WC predicts that Rh(Nb) in CuAu-type NbIr (25% Rh) has a density of states within about 0.4 eV of the Fermi level of 0.583 states/eV per atom.

MVS predicts that Ni(Zn) in Hf₃ZnO (Cmcm, no. 63) (1 in 6) has a density of states within about 0.4 eV of the Fermi level of 0.517 states/eV per atom.

LDA predicts that Sb(Te) (site 3 of 3) in Hf₃ZrS₅Te₃ (P3m1, no. 156) (1 in 12) has a density of states within about 0.4 eV of the Fermi level of 0.239 states/eV per atom.

r²SCAN+rVV10 predicts that Au(Cu) in Pd₃CuGa₂ (P4/mmm, no. 123) (1 in 4) has a density of states within about 0.4 eV of the Fermi level of 0.342 states/eV per atom.